When CoRh4TiZn2 (P4/mmm) is calculated with DFT-r2SCAN, the 3d orbital population per Ti atom (occupied states) is 2.8, the centroid of the occupied Ti 3d PDOS (EF = 0) is -2.71 eV, the 3d orbital population per Co atom (occupied states) is 7.4, the centroid of the occupied Co 3d PDOS (EF = 0) is -3.56 eV, the 4d orbital population per Rh atom (occupied states) is 8.5 and the centroid of the occupied Rh 4d PDOS (EF = 0) is -2.69 eV. We ran DFT-r2SCAN on CoNi2Sc2 (Immm) and found that its unscreened plasma frequency is 2.37 eV, its vF,rms is 2.38 ×10⁵ m/s, its resistivity–mean free path product (ρλ) is 23.4 ×10⁻¹⁶ Ω m², its lowest free-carrier plasma energy is 1.59 eV, its ωp,max is 3.30 eV and its best-axis ρλ is 13.8 ×10⁻¹⁶ Ω m². When I6InK2La (R3) is calculated with r²SCAN+rVV10, the principal EFG component Vzz at the La site is 0.017 ×10²¹ V/m², the electric field gradient asymmetry η at the lanthanum nucleus is 0.00, the abs(CQ) for La is 0.083 MHz, the maximum lanthanum nuclear quadrupole resonance (NQR) frequency is 0.018 MHz, the principal EFG component Vzz at the In site is 1.24 ×10²¹ V/m² and the electric field gradient asymmetry η at the indium nucleus is 0.00. When CuHfPd6 (P4/mmm) is calculated with DFT-r2SCAN, the reflectance at 450 nm is 59 %, the reflectance at 550 nm is 55 %, the reflectance at 633 nm is 48 % and the reflectance at 650 nm is 48 %.